r2SCAN predicts that PbThI6 (P-31c) has a volume per atom of 49 Å3/atom.
r2SCAN gives the (112) surface plane of Zr3Pt2CuInSn2 (Imm2) (remark: may be polar) a γ_surf of 1.9 J/m².
r2SCAN gives MgRhIr2AlGe (Pnma) a signed distance to the hull of all other phases (positive above) of 61 meV per atom and a N(EF) of 0.30 per eV per atom.
r²SCAN+rVV10 gives Ta3Ir4Al2Sb3 (P4/mmm) a crystal density of 13.82 g/cm3, a signed distance to the hull of all other phases (positive above) of 460 meV per atom, a cohesive energy per atom of 6.14 eV atom⁻¹ and a N(EF) of 0.50 per eV per atom.
r2SCAN gives YMg4Te6 (P-3m1) (remark: the magnetic order is undecided) a highest magnetic moment on any atom of 0.22 μB, a μ0M of 0.03 T, a modulus of the electron spin polarization P(EF) of 8 % and a ferromagnetic stabilization energy relative to the lowest competing magnetic order of 0.0 meV per magnetic atom.
r2SCAN gives Li2Si2O5 (P2/c) a bulk modulus B0 of 73 GPa.
RPBE gives the (001) surface plane of Gd2Os (I4/mmm) an oxygen adsorption energy calculated with the RPBE functional of -1.96 eV, a nitrogen adsorption energy calculated with the RPBE functional of -1.46 eV and a RPBE adsorption energy difference E_ads(N) − E_ads(O) of 0.50 eV.
r2SCAN gives KVO3 (Pbcm) an electron self-trapping energy of 0.68 eV, an energy of the self-trapped electron level below the conduction band edge of 1.67 eV and a depth of the self-trapped electron level on V of 1.67 eV.
r2SCAN gives Sc2Mo6O21 (R-3) a net magnetic moment μ of 0.0 μB per atom.
r²SCAN+U gives Sr2Fe2GeO7 (P2_1) a highest magnetic moment on any atom of 3.73 μB, a μ0M of 0.00 T and a ferromagnetic stabilization energy relative to the lowest competing magnetic order of -131 meV per magnetic atom.
r2SCAN gives Ba3Ru4Sn13 (Pm-3n) a crystal density of 7.73 g/cm3, a signed distance to the hull of all other phases (positive above) of 98 meV per atom, a cohesive energy per atom of 3.98 eV atom⁻¹ and a N(EF) of 0.44 per eV per atom.
r²SCAN+U gives ZnNi12O6(OH)10F4 (C2/m) a weighted surface energy of the Wulff shape of 0.50 J/m², a dominant facet family's share of the equilibrium crystal shape (ECS) area of 29 %, a flatness of the equilibrium crystal habit of 1.14, an elongation ratio of the Wulff shape of 2.86, a sphericity (Wulff construction) of 0.78 and a formation energy ΔEf for a 5 nm crystallite of -1.323 eV atom⁻¹.
r2SCAN gives the (21-31) surface plane of HfTi2 (P6/mmm) a γ_surf of 2.2 J/m².
vdW-DF3-opt2 predicts that Pb5Sn5Se9S (Cm) has a formation energy per atom of -0.5 eV atom⁻¹.
r2SCAN predicts that the (01-15) surface of ZrRe2 (R-3m) has a γ_surf of 3.1 J/m².
r²SCAN+rVV10 predicts that Cs2MgHg2S4 (Ibam) has a formation energy per atom of -1.1 eV atom⁻¹.